Computed values

With B2GP-PLYP-D3(BJ)//ωB97X-D3(BJ), we obtain for the gas-phase dissociative electron attachment e⁻ + BH3(PH3) → BH2(PH3)⁻ (rearranged) + H (remark: not checked against measurements) a thermochemical threshold energy at 0 K of 1.03 eV.

Calculations on the gas-phase dissociative ionization e⁻ + Ti(NEtMe) → Ti + NEtMe⁺ (rearranged) + 2 e⁻ with CCSD(T)//ωB97X-D3(BJ) (remark: not checked against measurements; a ground state's spin is unsure) yield a thermochemical threshold energy at 0 K of 8.05 eV.

With PBE0-D3(BJ)//ωB97X-D3(BJ), we obtain for the gas-phase dissociative ionization e⁻ + SiCl2(NCMe) → SiCl(NCMe) + Cl⁺ + 2 e⁻ (NCMe: acetonitrile) (remark: not checked against measurements) a thermochemical threshold energy at 0 K of 16.92 eV.

Calculations on the gas-phase ion-pair formation e⁻ + Ni(CO)(PMe3) → Ni(CO)⁻ + PMe3⁺ + e⁻ with r2SCAN-D4//ωB97X-D3(BJ) (remark: not checked against measurements) yield a thermochemical threshold energy at 0 K of 8.80 eV.

With CCSD(T)//ωB97X-D3(BJ), we obtain for the electron-induced loss of a singly charged fluorine cation from gas-phase AlOF leaving neutral AlO and 2 free electrons (remark: not checked against measurements) a thermochemical threshold energy at 0 K of 23.32 eV.

Calculations on the gas-phase dissociative ionization e⁻ + AlMe(NH3) → Al(NH3) + CH3⁺ + 2 e⁻ with PBE0-D3(BJ)//ωB97X-D3(BJ) (remark: not checked against measurements; a structure keeps a stray imaginary mode) yield a thermochemical threshold energy at 0 K of 12.82 eV.

With CCSD(T)//ωB97X-D3(BJ), we obtain for fragmentation of vapor-phase CF3NF2 on electron capture into a structurally rearranged NF2CF2⁻ ion and a neutral fluorine atom (parent molecule: pentafluoromethylamine) (remark: not checked against measurements) a thermochemical threshold energy at 0 K of 0.04 eV.

With ωB97M-V//ωB97X-D3(BJ), we obtain for the gas-phase dissociative ionization e⁻ + AuMe(N2) → AuMe + N2⁺ + 2 e⁻ (remark: not checked against measurements; unsure, as CCSD(T) disagrees) a thermochemical threshold energy at 0 K of 16.56 eV.